Computed values

the reaction CH3OH* → CH3O* + H* on Ru(10-15) precovered with 5.9 C2H5 per nm², 1.35 nm² cell by r2SCAN+rVV10//rev-vdW-DF2 (remark: the same calculation in rev-vdW-DF2 missed its lab check on clean surfaces' barriers; the layer has a lower arrangement that the search missed; the search may have missed a lower arrangement of the layer; any barrier to entering the layer is left out) => energy of the transition state relative to the gas-phase reactant -0.03 eV
RhCl(PF3)2(ads) → Rh(PF3)2(ads) + Cl(ads) on the Rh(100) surface by RPBE//rev-vdW-DF2 (remark: it probably has a faster way to split) => energy of the transition state relative to the gas-phase reactant -1.90 eV
MoF5* dissociation to MoF4* + F* on F/Mo(110) with an initial coverage of 10.7 F atoms/nm², 1.12 nm² cell by rev-vdW-DF2 (remark: this method missed its lab check on clean surfaces' barriers; the layer has a lower arrangement that the search missed; the layer rearranges into a higher form than its reference, and a lower one may exist) => energy of the transition state relative to the gas-phase reactant -2.41 eV, energy of the transition state less that on the clean surface, both relative to the gas 1.50 eV
reaction Cu(dmap)2* → Cu(CH3N(CH3)CH2C(CH3)O)(dmap)* + H* on Al/Cu-terminated θ-CuAl2(101), dmap: 1-dimethylamino-2-propoxide by rev-vdW-DF2 (remark: this method missed its lab check; the barrier may be far too high, as the path may not begin at the reactant's lowest pose; it probably has a faster way to split) => energy of the transition state relative to the gas-phase reactant -2.55 eV
splitting of surface-bound NH3 into surface-bound NH2 and H on the iridium (111) surface already carrying 1.2 cyclopentadienyl ligands per square nanometer, 1.61 nm² cell by optB88-vdW//rev-vdW-DF2 (remark: the same calculation in rev-vdW-DF2 missed its lab check on clean surfaces' barriers; any barrier to entering the layer is left out) => energy of the transition state relative to the gas-phase reactant 0.23 eV
reaction Al(CH3)2Cl* → Al(CH3)2* + Cl* on Al-terminated Al3Ti(110) precovered with 3.6 N(CH3)2 per nm², 1.4 nm² cell by RPBE//rev-vdW-DF2 (remark: the layer rearranges into a higher form than its reference, and a lower one may exist; any barrier to entering the layer is left out) => energy of the transition state relative to the gas-phase reactant 1.16 eV
SiH3N(CH3)2* → N(CH3)2* + SiH3* on C54-TiSi2(111) (Si-terminated) with 5.9 I/nm² preadsorbed, 1.36 nm² cell by rev-vdW-DF2 (remark: this method missed its lab check on clean surfaces' barriers; the layer has a lower arrangement that the search missed; the surface itself rearranges; any barrier to entering the layer is left out) => energy of the transition state relative to the gas-phase reactant 0.05 eV
reaction Mo((CH3)3CN)2(N(CH3)2)2* → Mo((CH3)3CN)2(N(CH3)2)* + N(CH3)2* on Si-terminated tetragonal MoSi2(112) precovered with 1.8 (CH3)3CN per nm², 1.65 nm² cell by optB88-vdW//rev-vdW-DF2 (remark: the same calculation in rev-vdW-DF2 missed its lab check on clean surfaces' barriers; the barrier may be far too high, as the path may not begin at the reactant's lowest pose; the surface itself rearranges; the layer rearranges into a higher form than its reference, and a lower one may exist) => energy of the transition state relative to the gas-phase reactant -0.86 eV
reaction SiH3Cl* → SiH2Cl* + H* on Si-terminated MnP-type RhSi(011) (axes b < a < c) precovered with 10.1 F per nm², 1.58 nm² cell by r2SCAN+rVV10//rev-vdW-DF2 (remark: the same calculation in rev-vdW-DF2 missed its lab check on clean surfaces' barriers; the layer has a lower arrangement that the search missed; the saddle has no imaginary mode on a rigid slab; the surface itself rearranges; counts from the reactant's rearranged layer; may include a further rebuilding of the surface; any barrier to entering the layer is left out; the saddle is mainly another motion than the bond's breaking) => energy of the transition state relative to the gas-phase reactant -0.55 eV
reaction Sc(Me-amd)Cp2* → Sc(Me-amd)(Cp)* + (Cp)* on Al/Sc-terminated Al3Sc(111) precovered with 2.0 (Cp) per nm², 2.03 nm² cell, Me-amd: N,N'-dimethylacetamidinate by RPBE//rev-vdW-DF2 (remark: the path may rise further; any barrier to entering the layer is left out; only an estimate, as no saddle converged) => energy of the transition state relative to the gas-phase reactant 1.80 eV
decomposition of Si3H8* to SiH3SiHSiH3* + H* over silicon-terminated Mo3Si(110) with preadsorbed fluorine (14.8 atoms/nm²), 1.35 nm² cell by rev-vdW-DF2 (remark: this method missed its lab check on clean surfaces' barriers; the surface itself rearranges; counts from the reactant's rearranged layer; may include a further rebuilding of the surface) => energy of the transition state relative to the gas-phase reactant 0.65 eV
reaction NiCp(NO)* → Ni(NO)* + (Cp)* on Al/Ni-terminated NiAl(110) precovered with 4.3 C2H5 per nm², 0.94 nm² cell by RPBE//rev-vdW-DF2 (remark: the layer rearranges into a higher form than its reference, and a lower one may exist; a lower path may have been missed; only an estimate, as no saddle converged) => energy of the transition state relative to the gas-phase reactant 3.07 eV
reaction CoCp2* → Co(cyclo[CCHCHCHCH])(Cp)* + H* on Co/Si-terminated CoSi(100) precovered with 10.2 H per nm², 1.56 nm² cell by optB88-vdW//rev-vdW-DF2 (remark: the same calculation in rev-vdW-DF2 missed its lab check on clean surfaces' barriers; any barrier to entering the layer is left out) => energy of the transition state relative to the gas-phase reactant -0.73 eV
elementary step SiH4* → SiH3* + H* on the Si termination of tetragonal WSi2(112) at 14.5 nm⁻² O precoverage, 1.24 nm² cell by optB88-vdW//rev-vdW-DF2 (remark: the same calculation in rev-vdW-DF2 missed its lab check on clean surfaces' barriers; the layer has a lower arrangement that the search missed; the barrier may be too high, as the path starts above the reactants' lowest state; the surface itself rearranges; the layer rearranges into a higher form than its reference, and a lower one may exist; may include a further rebuilding of the surface) => energy of the transition state relative to the gas-phase reactant 1.95 eV